{"formula": "gas-phase dissociative electron attachment e⁻ + furan → C4H3O⁻ (SMILES [c]1ccoc1) + H", "xc": "CCSD(T)//ωB97X-D3(BJ)", "remark": "not checked against measurements", "thermodynamic threshold energy at 0 K [eV]": 3.46}
{"formula": "copper", "sg": "Fm-3m, No. 225", "case": "interstitial chlorine atom at the 1/2⟨110⟩ edge dislocation, b = 1/2⟨110⟩, line direction ⟨112⟩, slip plane (111), defect spacing of 8.7 Å along the line", "xc": "DFT-PBEsol", "nearest-neighbor distance of Cl at the dislocation core [Å]": 2.21, "Löwdin atomic charge of Cl at the dislocation core [e]": -0.33, "distance from the dislocation core center to the most stable site [Å]": 1.3, "excess Voronoi volume of its most stable site in the clean dislocation core [%]": 3.1}